Calculated properties

4H-silicon carbide, arsenic dopant on a silicon site next to a boron dopant on a carbon site (As_Si–B_C) by r²SCAN → trap level Et − Ev (1+/0) -0.11 eV
zincblende magnesium telluride, iodine dopant on a tellurium site (I_Te) by r2SCAN+rVV10 with HSE06 band edges → no. of unpaired e⁻ (charge +1) 0.00, no. of unpaired e⁻ (charge 0) 1, no. of unpaired e⁻ (charge -1) 0.00
monoclinic AlGaTe3 [Cc, monoclinic], iron dopant on a gallium site (Fe_Ga) by r2SCAN+rVV10 with HSE06 band edges → ZPL (e⁻ capture at q = 0) 0.83 eV, lattice reorganization energy λ (e⁻ capture, initial q = 0) 0.14 eV, avg. phonon energy (e⁻ capture at q = 0) 25 meV, lower bound to the Huang-Rhys S factor for electron capture at a centre in charge state 0 5.5, classical NMP barrier (e⁻ capture, initial charge state 0) 0.85 eV, emission maximum assuming radiative electron capture by a center of charge 0 0.69 eV
L21 GaMnCo2, single niobium impurity atom by r²SCAN (remark: it replaces Mn) → enthalpy of solution at saturation -0.07 eV, relaxation volume ΔV_rel 6.8 Å³ per solute atom, solute magnetic moment -0.3 Bohr magnetons
(10-10) trigonal indium(III) selenide surface [P-3m1, trigonal], top layer Se (out of InSe), then In (out of InSe) and Se by r2SCAN+rVV10 → out-of-plane displacement of outer selenium atoms (positive away from the slab centre) 0.56 Å
YCrTeO6 [P-31c] by r2SCAN+U → calculated band gap 3.2 eV
(010) wurtzstannite HgCu2GeS4 surface, top layer 2 S, then 2 Cu by r²SCAN → out-of-plane displacement of outer sulfur atoms (positive away from the slab centre) 0.03 Å
rhombohedral dysprosium oxyfluoride, self-trapped hole polaron by r²SCAN → polaron self-trapping energy 0.93 eV, energy level above the valence band maximum 2.67 eV, energy cost of the lattice distortion 1.74 eV, hopping barrier 0.15 eV
Lu0.5Y0.5VO3 [Pnma], random alloy by HSE06 → calculated band gap 2.4 eV
Ga2TeSe4 [I4/m], P on Se's site by HSE06 → trap level Et − Ev (1+/0) 0.10 eV, trap depth Ec − Et (1+/0) 2.10 eV, trap level Et − Ev (0/1-) 0.39 eV, trap depth Ec − Et (0/1-) 1.81 eV
(001) β-Fe2O5P surface [I4_1/amd, tetragonal], top layer half a plane of Fe, then 2 O by r²SCAN → surface energy γ 0.9 J/m²
(10-11) hexagonal Pd5Ca surface [P6/mmm, hexagonal], top layer half a plane of Pd, then Pd and CaPd2 by r²SCAN → mean in-plane tensile surface stress 1.2 N/m
tetragonal lanthanum oxyfluoride, fluorine on the oxygen site (F_O) by r2SCAN with HSE06 band edges (remark: further charges may be stable) → no. of unpaired e⁻ (charge +1) 0.00, no. of unpaired e⁻ (charge 0) 1
orthorhombic SnMgAsP [I2_12_12_1, orthorhombic], chromium dopant on a tin site (Cr_Sn) by HSE06 → trap level Et − Ev (0/1-) 0.90 eV, trap depth Ec − Et (0/1-) 0.82 eV, trap level Et − Ev (1-/2-) 1.64 eV, trap depth Ec − Et (1-/2-) 0.07 eV
Ca2ThSi8O20 [I422], O vacancy, site 16k at 0.05 0.25 0.37 by DD-RSH-CAM (remark: further charges may be stable) → trap level Et − Ev (2+/0) 4.72 eV, trap depth Ec − Et (2+/0) 4.65 eV
(103) orthorhombic Ga2Sc surface [Imma, orthorhombic], top layer Sc, then 2 Ga by r²SCAN → mean in-plane tensile surface stress 1.5 N/m
B1 lead selenide, lead self-interstitial (Pb_i), in the growth environment that most promotes this defect by r2SCAN+rVV10 with HSE06 band edges (remark: further charges may be stable) → charge-state +2 formation energy (EF at the VB maximum) 1.19 eV, charge-state 0 formation energy (EF at the VB maximum) 2.57 eV
CaMgMnF6 [P-31c], (10-12) surface, ending in F over F and F by r2SCAN+U → height of occupied surface states above the valence-band maximum (VBM) 0.41 eV, mean in-plane tensile surface stress 0.7 N/m
(10-10) Ni3Sn-type InNi3 surface, top layer In, then Ni by r²SCAN → work function φ 4.4 eV
orthorhombic hafnia [Pca2_1, orthorhombic], lanthanum dopant on a hafnium site next to a tantalum dopant on a hafnium site (La_Hf–Ta_Hf) by HSE06 (remark: some electrons of La_Hf–Ta_Hf(-5) may be the host's own; La_Hf–Ta_Hf(-5) may not be converged; some electrons of Ta_Hf(-4) may be the host's own) → E_bind ((La_Hf–Ta_Hf)⁵⁻ formed from La_Hf¹⁻ + Ta_Hf⁴⁻, > 0 is attractive) -0.19 eV
(10-11) rhombohedral Zn3Cu6As4S12 surface [R3, rhombohedral], top layer Zn (out of ZnS), then S (out of AsS) and Cu, from the bulk band edges by HSE06 → valence band maximum below the vacuum level 5.5 eV
Cu2(PO4)F [C2/c], (001) surface, ending in half a plane of Cu over OF, 2 O, Cu, O, P, P, O, Cu, 2 O, OF and 2 Cu by r²SCAN → surface energy γ 0.6 J/m²
Pa3Rh3Sb4 [I-43d], Rh vacancy by r2SCAN with HSE06 band edges (remark: further charges may be stable) → no. of unpaired e⁻ (charge +1) 0.00, no. of unpaired e⁻ (charge 0) 1, no. of unpaired e⁻ (charge -1) 2
(100) orthorhombic In6IrSr surface [Pmma, orthorhombic], top layer half a plane of In, then In by r²SCAN → surface energy γ 0.8 J/m²
2H-molybdenum disulphide, barium dopant on a molybdenum site (Ba_Mo), in the growth environment that most promotes this defect by r2SCAN+rVV10 with HSE06 band edges (remark: further charges may be stable) → charge-state +1 formation energy (EF at the VB maximum) 8.00 eV, charge-state 0 formation energy (EF at the VB maximum) 8.08 eV, charge-state -1 formation energy (EF at the VB maximum) 8.44 eV, charge-state -2 formation energy (EF at the VB maximum) 9.64 eV
sphene (calcium titanium silicate) [C2/c, monoclinic], hydrogen interstitial defect (H_i) by r2SCAN with HSE06 band edges (remark: further charges may be stable) → zero-phonon line for hole capture in charge state 0 3.89 eV, relaxation energy E_rel (hole capture, initial charge 0) 0.96 eV, mean phonon energy ħω for hole capture at q = 0 94 meV, lower-bound estimate of the Huang–Rhys parameter S for hole trapping in charge state 0 10.3, classical barrier ΔEb for non-radiative hole capture in the 0 charge state 2.23 eV, peak emission energy Eem for hole capture at charge 0 (if radiative) 2.93 eV
orthorhombic AlCu3 [Pmmn, orthorhombic], single silver impurity atom by r²SCAN (remark: it replaces Cu) → enthalpy of solution at saturation 0.58 eV, relaxation volume ΔV_rel 6.4 Å³ per solute atom
(001) orthorhombic Ga3Co5 surface [Cmmm, orthorhombic], top layer Co2Ga2, then Co3Ga and, on the other side, top layer Co3Ga, then Co2Ga2 by r²SCAN → surface energy averaged over both terminations 1.83 J/m², mean tensile surface stress averaged over in-plane directions 2.4 N/m
Na2Cu2ZrS4 [C2/m], interstitial H, in the growth that favours it most by r2SCAN with HSE06 band edges → charge-state +1 formation energy (EF at the VB maximum) 1.00 eV, charge-state 0 formation energy (EF at the VB maximum) 1.72 eV, charge-state -1 formation energy (EF at the VB maximum) 2.62 eV
Ag2InAlTe4 [I-4], F on Te's site by r2SCAN+rVV10 with HSE06 band edges (remark: further charges may be stable) → trap level Et − Ev (1+/1-) 0.68 eV, trap depth Ec − Et (1+/1-) 0.85 eV
Bi2Ga4O9 [Pbam], (100) surface, ending in Bi over GaO by r²SCAN → height of occupied surface states above the valence-band maximum (VBM) 0.58 eV, mean in-plane tensile surface stress -0.3 N/m
rhombohedral BiScB2O6 [R-3, rhombohedral], nitrogen dopant on an oxygen site (N_O) by r2SCAN with HSE06 band edges → no. of unpaired e⁻ (charge +2) 1, no. of unpaired e⁻ (charge +1) 0.00, no. of unpaired e⁻ (charge 0) 1, no. of unpaired e⁻ (charge -1) 0.00